DFT results

According to r2SCAN, CuNiZn2S8 (P-1) has a density of states within about 0.4 eV of the Fermi level of 0.373 states/eV per atom and an energy of mixing from NiZnS4 and CuZnS4 in the P21/c structure of -4.171 meV/atom.
According to optB88-vdW, substitutional F on the O site (F$_\text{O}$) (6-fold site) in NaTi$_2$O$_3$ (P$\bar{3}$m1) (8.33% F-doped) has a density of states within about 0.4 eV of the Fermi level of 0.426 states/eV per atom.